rev-vdW-DF2 gives Mo(CO)2(NO)(ads) → Mo(CO)(NO)(ads) + CO(ads) on Mo(321) (remark: the saddle has no imaginary mode on a rigid slab) a Mo-C distance in the transition state (breaking bond) of 3.02 Å, a net Bader charge on the adsorbate in the transition state of -3.45 e and a zero-point correction to the forward barrier of -0.01 eV.